Calculated properties

formula	symmetry	case	theory	remark	result
gaseous Cu(dmap)	-	name: (1-dimethylamino-2-propoxo)copper	binary-encounter-Bethe (BEB) theory on G0W0 levels//ωB97X-D3(BJ)	not checked against measurements	kiz (Maxwellian, Te = 2 eV) 8.4e-16 m³/s; kiz (Maxwellian, Te = 3 eV) 5.4e-15 m³/s; kiz (Maxwellian, Te = 5 eV) 3.1e-14 m³/s; kiz (Maxwellian, Te = 10 eV) 1.5e-13 m³/s
rhombohedral LaAlO3	R-3c	Mn on Al's site, in its lowest form at each charge	DFT (r2SCAN)	rough, as the host's stress is far from linear; the supercell may bias an open shell's anisotropy; not checked against measurements	lowest principal value of the elastic dipole tensor for q = -1, EF = E_VBM (positive = expansive) 14.7 eV; middle principal elastic dipole moment at charge -1, Fermi level at VBM (sign convention: positive expands the crystal) 17.0 eV; largest principal value of the elastic dipole tensor in charge state -1 with the Fermi level at the VBM (positive for lattice expansion) 17.0 eV
GaN(0001) with three OH and one H2O per four outermost Ga atoms, one on each	-	Zn atom (in C2H5Zn; bonded to C, and to 3 O of the surface) of the adsorbed product of the step O-H* + ZnEt2 → O-ZnEt* + C2H6, adsorbed at a surface density of 0.95 × 10¹⁴ per cm²	HSE06 ΔSCF on r2SCAN+rVV10 geometries	not checked against measurements; the slab has an unscreened polarization field; the surface is metastable, as it has a lower form; the product may have lower forms	Zn 2p3/2 core-level binding-energy shift relative to Zn with 2 C neighbours in gaseous DEZ -2.39 eV
SiH2CH3 on Ni/Si-terminated NiSi(111) with 1.3 iPr-amd nm⁻² preadsorbed	-	1.54 nm² cell, iPr-amd: N,N'-diisopropylacetamidinate	RPBE//rev-vdW-DF2	the same calculation in rev-vdW-DF2 missed its lab check on clean surfaces	E_form (ref. CH4(g), SiH4(g), H2(g)) 0.42 eV
PtSSe/SnS2 van der Waals bilayer sliding from AbC AcB to AbC BaC stacking, upper PtSSe layer with S facing SnS2, Se facing vacuum and Pt in between	-	site order bottom to top, uppercase = anion, coherently strained layers	HSE06-D3(BJ) on r2SCAN+rVV10 geometries	not checked against measurements	electrostatic potential step change (top − bottom, in vacuum) -134.3 mV; out-of-plane 2D switchable polarisation (magnitude of ΔPz/2) 0.594 pC/m
thermal ALD of CoSi2 on Si-terminated CoSi2(111) from CoCp(CO)2, then SiCl4, then H2	-	doses: 10 Pa for 2 s then 100 Pa for 10 s then 100 Pa for 10 s, with 5 s purges	a mean-field microkinetic model on optB88-vdW//rev-vdW-DF2 (worse than guessing on published processes)	this model missed its lab check; growth from the precursor alone may be false; the model has no sink for the precursor's carbon, so any that stays limits growth; no growth of CoSi2, with solid C favoured; that may be false, as this functional puts deposition too far uphill	net number of Co atoms deposited per unit area per cycle at 200 °C 0.0065 atoms/nm²
reaction AlCpI2* → AlCpI* + I* on Al/Co-terminated CoAl(110)	-	-	rev-vdW-DF2	this method missed its lab check; close to its periodic image, so may depend on the cell's size	transition-state energy relative to the gas-phase reactant -3.76 eV
the gas-phase dissociative electron attachment e⁻ + NbCl5(NH3) → NbCl4(NH3) + Cl⁻	-	-	CCSD(T)//ωB97X-D3(BJ)	not checked against measurements	minimum energy thermochemically required for the reaction at 0 K -0.55 eV
amorphous mixed oxide of indium, gallium and zinc in the atomic proportions 4:2:3	-	O atom (bonded to 2 In and 1 Ga; 2.96 Å from the defect) at an O vacancy with one H 2.7 Å away (charge -1; as H on metal; the missing O was bonded to 1 In, 1 Ga and 1 Zn; the metals nearest to the vacant site are Zn at 1.8 Å, In at 1.8 Å, In at 2.8 Å, In at 2.9 Å and Ga at 3.1 Å)	LAK on r2SCAN geometries	such values missed their lab check; a learned potential made the glass; metals trap two of the electrons, and in HSE06 such forms are almost never as stable as charge +1	C_Q(¹⁷O) 5.15 MHz
reaction AlCl3* → AlCl2* + Cl* on Al/Rh-terminated RhAl(110) precovered with 5.9 Cl per nm²	-	cell cross-section 1.01 nm^2	harmonic transition-state theory on optB88-vdW//rev-vdW-DF2	the same calculation in rev-vdW-DF2 missed its lab check on clean surfaces' barriers; an adsorbed state may be short-lived; the saddle has no imaginary mode on a rigid slab; the layer rearranges into a higher form than its reference, and a lower one may exist; may be too fast, as any rise to the separated fragments isn't counted	log10 of the forward rate constant in s⁻¹ at 200 °C 7.5; log10 of the forward rate constant in s⁻¹ at 300 °C 8.4; log10 of the forward rate constant in s⁻¹ at 400 °C 9.1
diffusion of the interstitial B along the Σ7 (321)[-111] symmetric tilt grain boundary in CsCl-type NiAl	-	-	DFT-PBEsol	not checked against measurements	energy change on moving the defect from bulk NiAl to the boundary (negative if energetically favourable) -2.72 eV
α-cristobalite SiO2(101) with 2.4 OSiMe3 and 2.4 OH per nm²	-	O atom (in a molecule with no bond to the surface; bonded to H and C; donating an H bond to O) of intact adsorbed tBuCOOH, coverage 0.61 per nm²	r2SCAN ΔSCF on r2SCAN+rVV10 geometries	not checked against measurements; one of several forms of this termination; at best metastable, as a reacted form is lower	core-level O 1s binding-energy shift (relative to O bonded to H and C in gaseous tBuCOOH) -1.36 eV; initial-state part of the O 1s shift (relative to O bonded to H and C in gaseous tBuCOOH) -0.23 eV; final-state (screening) part of the O 1s shift (relative to O bonded to H and C in gaseous tBuCOOH) -1.13 eV
(Bi, Li) co-doped CaTiO3 perovskite (1 Bi and 1 Li on Ca sites per 8 f.u.)	-	lowest in energy of the configurations tested, no applied stress, space group Pm, referred to pseudocubic axes a ≤ b ≤ c	r2SCAN+rVV10	not checked against measurements; the perovskite cell's tilts and polarity may come from its cation order; includes local shifts around the defects	mean polar off-centring of titanium along the a axis 0.000 angstrom; average polar displacement of Ti along b 0.051 angstrom; mean polar displacement Δ_Ti along c 0.108 angstrom
N at the transition state for diffusion into the stepped Rh(211) surface	-	N loading 9.9 atoms/nm² (7 per cell), one atom—the most weakly bound—between its preferred sites ≤ 2.15 Å and 2.15–4.3 Å deep, rest of the layer on the surface	rev-vdW-DF2	a whole plane shifted sideways, so it may depend on the slab's size	greatest distance moved by a host atom under the combined influence of the cell's N atoms 1.01 angstrom; E_strain of the host lattice (whole cell, due to all N atoms) 5.40 eV
c-BN	-	C_N-C_B, charge +1, spin 1/2, about Cs symmetry, nucleus: B with 3 N at 1.53 to 1.54 Å and 1 C at 1.72 Å, 1.72 Å from the atom with the most spin	hybrid DFT (HSE06)	in a test radical the isotropic part was over 25% off the all-electron value	A(¹¹B) principal value (smallest in magnitude) -7.90 MHz; ¹¹B principal hyperfine component A2 (intermediate in magnitude) -8.18 MHz; ¹¹B hyperfine tensor eigenvalue of largest magnitude 27.9 MHz; core polarisation term of the ¹¹B isotropic HFCC -11.9 MHz
amorphous mixed oxide of indium, gallium and zinc in the atomic proportions 3:2:1	-	Ga atom (bonded to 5 O at 1.91 to 2.01 Å), no defects, quench #5	r2SCAN with semicore states	such values missed their lab check; a learned potential made the glass	quadrupole interaction constant C_Q of the ⁷¹Ga nucleus 19.6 MHz